r2SCAN+rVV10 gives the reaction SiH3* → SiH2* + H* (further dissociation; following SiH3(NiPr2) → SiH3* + NiPr2*; the grafted Si is bonded to one O of the surface) on clean α-Al2O3(0001) surface (1.37 nm² surface cell) a length of the new H-Al bond in the product of 1.59 Å and a length of the new Si-O bond in the product of 1.68 Å.
r2SCAN+rVV10 predicts that the band of the skeletal bend at Ru bonded to six C and three Mo (one mode per cell) at the reacting site after the step Ru(dmbd)(CO)3 → Ru(dmbd)(CO)2* + CO* (dmbd = 2,3-dimethylbutadiene) on bare Mo(110) (1.1 nm² cell) (remark: such values missed their lab check in r2SCAN+rVV10; the product may have lower forms) has a harmonic wavenumber of 454 cm-1 and a harmonic wavenumber with D in place of H of 451 cm-1.